| compound | symmetry | case | method | remark | result |
|---|---|---|---|---|---|
| the aqueous cleavage of the Ti-O bond of Ti(OH)3-OSi(OH)3 (a cluster model of a silicate of Ti) by HCl | - | 3 further explicit waters, etchant at 1 mol/L, its parts already together, a path on which the metal first binds the new group | r2SCAN-D4/SMD//B3LYP-D4 | this method missed its lab check; the change with temperature is unreliable; the metal has fewer neighbors than in many solids, so may react far more easily than its film; the metal may hold too few waters; ωB97M-V's barriers on metals are below measured ones; forms with a further bridge, which can be much lower, were left out | base-10 logarithm of the per-bond Eyring rate in s⁻¹ at 80 °C and a pre-associated etchant concentration of 1 mol L⁻¹ 6.8 |
| bond-cleaving attack of HF, accompanied by HCl, on the Si–N bond of the Si3N4 cluster model Si(NH2)(OH)2-NH2 in water | - | 3 further explicit waters, etchant at 1 mol/L, its parts already together, associative path | PBE0-D3(BJ)/SMD//B3LYP-D4 | this method missed its lab check | ΔG(INT3, adduct) vs. separated reactants at 25 °C -108.9 kJ mol⁻¹; fourth transition-state free energy with respect to infinitely separated reactants (silicon–nitrogen bond cleavage, 25 °C) -67.9 kJ mol⁻¹; Gibbs free energy of the product complex relative to the separated reactants at 25 °C -145.8 kJ mol⁻¹ |
| antipolar orthorhombic (Pbca) ZrO2 co-doped with 6.25 cat.% Ba and 6.25 cat.% Mo | - | stress-free, one quasi-random Zr28Ba2Mo2O64 cell | r2SCAN+rVV10 | - | mean net Bader charge of Ba 1.55 e; mean net Bader charge of Zr 2.68 e; mean net Bader charge of Mo 2.85 e; mean net Bader charge of O -1.31 e |
| SiO2-on-Si3N4 structure | - | added P atom (bonded to 3 N at 1.62 to 1.66 Å; 2.0 Å into the amorphous Si3N4 from the interface) at a Si dangling bond (backed by three N) with P in place of the Si (charge +1; spin moment 1 μB; 2.0 Å into the amorphous Si3N4 from the interface) in a stack | HSE06 | one small model of the interface | phosphorus partial atomic charge (IAO scheme, ground state) 1.42 e |
| hexagonal HfB2 | P6/mmm, No. 191 | N bound to the B vacancy, N next to 2 B | r2SCAN | rough, from a coarse k-mesh | Ω_rel 0.8 Å3 |
| initially bare Cu(110), then modified (added Br: 11.2 per nm²) | - | recoil ejection of Br from the surface, kick along the outward normal to the Br atom, which has 2 Br-Cu bonds to the surface and is outermost, 0.72 nm² cell at 0 K, one trajectory after a recoil of 4.446 eV | r2SCAN molecular dynamics | - | potential energy change ΔV at 16.46 fs along the trajectory 0.51 eV; potential energy change ΔV at 35.04 fs along the trajectory 1.42 eV; potential energy change ΔV at 56.96 fs along the trajectory 2.21 eV; potential energy change ΔV at 78.82 fs along the trajectory 2.72 eV; potential energy change ΔV at 110.67 fs along the trajectory 3.11 eV; potential energy change ΔV at 152.52 fs along the trajectory 3.29 eV |
| Ru(0001), with a quarter layer of O in hcp hollows (2×2) | - | Cl atom (bonded to 3 Ru of the surface; one of 2 alike) of reacted WCl6 (split into Cl4W (on O and Ru) and 2 × Cl (on Ru)), coverage 0.99 per nm² | PBEsol ΔSCF on r2SCAN+rVV10 geometries | its lab check passed, but had no case like this; other products may be lower | Cl 2p3/2 core-level binding energy (CLBE, Fermi-level reference, aligned to one measured peak) 198.52 eV |
| amorphous In-Ga-Zn oxide (In:Ga:Zn = 2:1:3) | - | 12 O atoms (those within 4 Å of the defect) at an O vacancy (charge +2; the missing O was bonded to 2 In and 1 Zn; nearest metals In at 2.3 Å, In at 2.5 Å, Zn at 2.8 Å, Ga at 2.9 Å and Ga at 3.0 Å) | r2SCAN | not checked against measurements; a learned potential made the glass; without the cell's charged background, about 0.2 eV higher per unit of positive charge | mean initial-state O 1s core-level shift (CLS) in binding energy vs. the same atoms without the defect 0.00 eV |
| a-InGaZnO4 terminated by OH at an areal density of 6.9 nm⁻² | - | band of the antisymmetric C-H stretch of CH3 bonded to C (4 modes per cell) at the reacting site after the step O-AlMe(OiPr)* + H2O → O-Al(OH)(OiPr)* + CH4 (earlier: AlMe2(OiPr) monomer binds at O-H and loses Me as CH4), 1.2 nm² cell | PBEsol | such values missed their lab check in r2SCAN+rVV10; one small patch, and a learned potential made the glass; the product may have lower forms | harmonic vibrational frequency (intensity-weighted average) 3025 cm⁻¹ |
| zincite (ZnO) | - | Cr at the Zn position (Cr_Zn), charge +1, spin 3/2, about Cs symmetry, nucleus: O with 1 Cr at 1.88 Å and 3 Zn at 2.03 to 2.05 Å, 1.88 Å from the atom with the most spin | HSE06 | - | isotropic ¹⁷O hyperfine constant A_iso 1.83 MHz; anisotropic ¹⁷O hyperfine coupling constant b (A∥ = a + 2b) 3.12 MHz; CQ(¹⁷O) -1.50 MHz; electric field gradient asymmetry parameter 0.15; spin-up minus spin-down electron count in the atom's Voronoi cell 0.034 electrons; spin-up minus spin-down s occupation in the atom's PAW sphere -0.001 electrons |
| Al(CH3CH(CH2)CH3)I2 adsorbed on Al/Cu-terminated η2-CuAl(001) (axes b < c < a) | - | - | RPBE//rev-vdW-DF2 | the same calculation in rev-vdW-DF2 missed its lab check | adsorption energy (negative values indicate binding) -1.15 eV; energy of formation from Al(s), CH4(g), HI(g) and H2(g) 0.09 eV |
| TiN(111), with a full layer of O in the places of the next N, and H on one O in three | - | band of the skeletal bend at Ti bonded to three N and three O (mixed with the motion of the slab's own bonds; 4 modes per cell), 0.9 nm² cell | r2SCAN+rVV10 | such values missed their lab check in r2SCAN+rVV10; an idealized termination; less sure, as it couples to atoms that were held | harmonic vibrational frequency (intensity-weighted average) 314 cm⁻¹; vibrational wavenumber in the harmonic approximation with hydrogen exchanged for deuterium 313 cm⁻¹ |
| the reaction SiH3CH3* → CH3* + SiH3* on Ni-terminated δ-Ni2Si(100) (axes b < a < c) precovered with 5.7 CO per nm² | - | 1.05 nm² cell | harmonic transition-state theory on rev-vdW-DF2 | this method missed its lab check on clean surfaces' barriers; the layer rearranges into a higher form than its reference, and a lower one may exist; only an estimate, as no saddle converged | log10 of the forward rate coefficient in s⁻¹ at 200 °C -7.0; log10 of the forward rate coefficient in s⁻¹ at 300 °C -3.6; log10 of the forward rate coefficient in s⁻¹ at 400 °C -1.3; log10 of the backward rate constant in site⁻¹ s⁻¹ at 300 °C and unit coverages -0.1; log10 of the probability of reaction per impinging gas molecule at 300 °C, provided the layer does not block it -8.5 |
| cubic Mo3Si | Pm-3n, No. 223 | one extra Ta atom, having taken the site of one Mo, which it pushed off | r2SCAN | - | Ta Bader charge 0.88 e; μ(Ta) 0 Bohr magnetons; Ω_rel 28.4 Å3; minimum Ta-Mo distance 2.51 angstrom; minimum Ta-Si distance 2.70 angstrom |
| h-BN | - | pair made of Mg at the B position and a missing B atom (Mg_B–V_B), at the measured lattice, charge -2 | r2SCAN | such values missed their lab check, which had only other elements | initial-state ΔEB(B 1s) w.r.t. perfect crystal (one atom at r = 3.6 Å from defect center, higher-valued of 2 site types at this r) -2.07 eV |
| Ta atom dissolved interstitially in amorphous Ru72B28 | - | relaxed from the largest voids, mean over sites | r2SCAN | a learned potential made the glass | atoms-in-molecules (AIM) charge on Ta in its relaxed site 1.51 e; atomic volume of Ta at its relaxed site from Bader analysis 12.3 Å3; μ(Ta) at the equilibrium site 0 Bohr magnetons; nearest-neighbour distance from Ta at its equilibrium position 2.42 angstrom |